Computed values

Calculations on trigonal Ga₄Al₄TeSe₇ in P3m1 with optPBE-vdW yield a calculated electronic band gap of 0.83 eV.
Calculations on cubic KBaYWO₆ in F4̄3m with WC yield a calculated electronic band gap of 2.49 eV.
When unstrained CdTe (F-43m) is measured, the band gap is 1.5 eV (bulk). With LC-ωPBE, we obtain for CdTe (ε_biax = +2% in the (111) plane, all other strains zero) a calculated electronic band gap of 5.80 eV.
With HISS+SOC, we obtain for hexagonal NbRuCu in P6₃/mmc a calculated electronic band gap of 0.00 eV.